{"compound": "cubic RuSi (ruthenium monosilicide)", "space_group": "Pm-3m", "system": "in shear on (123) along [11-1], other stresses relaxed", "method": "r²SCAN", "remark": "past the first instability in r2SCAN", "interatomic distance of the most elongated Ru-Si neighbor pair at 14% applied shear strain [angstrom]": 2.749, "interatomic distance of the most elongated Ru-Si neighbor pair at 17.5% applied shear strain [angstrom]": 2.821, "interatomic distance of the most elongated Ru-Si neighbor pair at 21% applied shear strain [angstrom]": 2.895, "interatomic distance of the most elongated Ru-Si neighbor pair at 24.5% applied shear strain [angstrom]": 2.972, "interatomic distance of the most elongated Ru-Si neighbor pair at 28% applied shear strain [angstrom]": 3.045}